Simulation summary

According to rev-vdW-DF2, the reaction RhCl(CO)2* → Rh(CO)2* + Cl* on Rh(211) precovered with 11.2 H per nm² (1.07 nm² cell) (remark: this method missed its lab check on clean surfaces' barriers; the barrier may be too high, as the path starts above the reactants' lowest state) has an activation barrier from the adsorbed reactant of 0.45 eV.
According to r2SCAN+rVV10//rev-vdW-DF2, the bond-breaking step CH3CH2I* → C2H5* + I* on chlorine-precovered iridium (111), 7.8 Cl nm⁻² (1.03 nm² cell) (remark: the same calculation in rev-vdW-DF2 missed its lab check on clean surfaces' barriers; the barrier may be too high, as the path starts above the reactants' lowest state; the layer rearranges into a higher form than its reference, and a lower one may exist; the search may have missed a lower arrangement of the layer; a lower path, on which other bonds change too, may exist) has an activation barrier from the adsorbed reactant of 1.87 eV, an energy of the transition state relative to the gas-phase reactant of 1.27 eV and an energy of the transition state less that on the clean surface, both relative to the gas of 2.47 eV.
According to r2SCAN+rVV10//rev-vdW-DF2, the cleavage of PH3* into PH2* and H* on the Al/Cu-terminated (101) surface of θ-phase CuAl2 (remark: the same calculation in rev-vdW-DF2 missed its lab check) has an activation barrier from the adsorbed reactant of 0.60 eV and an energy of the transition state relative to the gas-phase reactant of -0.18 eV.
At the RPBE//rev-vdW-DF2 level, the reaction Si2Cl6* → 2 SiCl3* on Si-terminated PtSi(011) (axes b < a < c) precovered with 17.7 Pt per nm² (1.58 nm² cell) (remark: a lower path, on which other bonds change too, may exist; only an estimate, as no saddle converged; the reactant is unbound in this method, so this means little) shows an activation barrier from the adsorbed reactant of 0.96 eV.
According to rev-vdW-DF2, the reaction TaF5* → TaF4* + F* on Si-terminated TaSi2(10-12) precovered with 6.5 I per nm² (1.53 nm² cell) (remark: this method missed its lab check on clean surfaces' barriers; the surface itself rearranges; an adsorbed state may be short-lived; the search may have missed a lower arrangement of the layer) has an activation barrier from the adsorbed reactant of 1.51 eV.
According to r2SCAN+rVV10//rev-vdW-DF2, the dissociation of CH3F* into CH3* and F* on the Si-terminated HfSi(210) surface (lattice parameters b < c < a) (remark: the same calculation in rev-vdW-DF2 missed its lab check; a structure isn't fully relaxed) has an activation barrier from the adsorbed reactant of 0.59 eV and an energy of the transition state relative to the gas-phase reactant of -0.15 eV.
At the rev-vdW-DF2 level, the surface reaction SiCl3CH2CHCH2(a) → CH2CHCH2(a) + SiCl3(a) on NiSi(010) terminated by both Ni and Si atoms (cell with b < a < c) (remark: this method missed its lab check; DFT didn't follow the whole path) shows an activation barrier from the adsorbed reactant of 0.90 eV and an energy of the transition state relative to the gas-phase reactant of -1.19 eV.
At the r2SCAN+rVV10//rev-vdW-DF2 level, the reaction N(CH3)2* → CH3NCH2* + H* on Si-terminated NbSi2(10-12) precovered with 5.9 N per nm² (1.53 nm² cell) (remark: the same calculation in rev-vdW-DF2 missed its lab check on clean surfaces' barriers; the surface itself rearranges; the layer has a lower arrangement that the search missed; the barrier may be too low, as DFT didn't follow the whole path) shows an activation barrier from the adsorbed reactant of 1.47 eV.